DFT results

At the PBE+D3(BJ) level, 2H-WSe2 (P63/mmc) (under +1% of biaxial strain in the (0001) plane) shows an a-axis lattice constant of 3.310 angstrom and a c-axis lattice parameter of 12.75 angstrom. Measurements on unstrained WSe2 (2H, P63/mmc) find a = 3.286 Å.
According to r²SCAN, boron incorporated on the carbon sublattice in Hf2CN (#2) (1 in 8) has an a-axis lattice constant of 3.251 angstrom, a unit-cell parameter b of 5.627 angstrom, a c-axis lattice parameter of 5.628 angstrom, a ⟨d⟩ from the doped site to its 6 NNs of 2.306 angstrom and a volumetric strain based on volume per atom of 0.704 %.
At the r²SCAN level, AlScN2 (#156) shows an a-axis lattice constant of 3.323 angstrom, a c-axis lattice parameter of 5.184 angstrom, a theoretical density of 3.347 g cm⁻³, an avg. NN distance rNN of 1.939 angstrom and a min. internuclear distance of 1.874 angstrom.
At the r2SCAN+D3(BJ) level, Sn substituting for Zr in ZrCl3 (P63/mcm) (1 in 6) shows an a-axis lattice constant of 6.294 angstrom, a c-axis lattice parameter of 6.362 angstrom, a ⟨d⟩ from the doped site to its 6 NNs of 2.855 angstrom and a volumetric strain based on volume per atom of 4.202 %.
At the PBE level, phosphorus incorporated on the tellurium sublattice (site 3 of 5) in As2Sb2SeTe5 (#8) (1 in 15) shows an a-axis lattice constant of 7.186 angstrom, a unit-cell parameter b of 4.143 angstrom, a c-axis lattice parameter of 20.25 angstrom, a ⟨d⟩ from the doped site to its 6 NNs of 2.901 angstrom and a volumetric strain based on volume per atom of -2.461 %.
According to PBE, Bi substituting for Te (site 1 of 4) in Pt3Se2Te4 (Cm) (4.17% Bi) has an a-axis lattice constant of 12.71 angstrom, a unit-cell parameter b of 4.003 angstrom, a c-axis lattice parameter of 8.790 angstrom, a ⟨d⟩ from the doped site to its 3 NNs of 2.784 angstrom and a volumetric strain based on volume per atom of 0.102 %.
At the PBE level, AlIn2SbAs2 (#119) (under -3% of biaxial strain in the (001) plane (on the ordered crystal's own axes)) shows an a-axis lattice constant of 4.241 angstrom and a c-axis lattice parameter of 19.01 angstrom.
At the PBEsol level, silicon incorporated on the gallium sublattice in GaTlPAs (#25) (25% Si) shows an a-axis lattice constant of 4.102 angstrom, a unit-cell parameter b of 4.109 angstrom, a c-axis lattice parameter of 5.905 angstrom, a ⟨d⟩ from the doped site to its 4 NNs of 2.381 angstrom and a volumetric strain based on volume per atom of 0.514 %.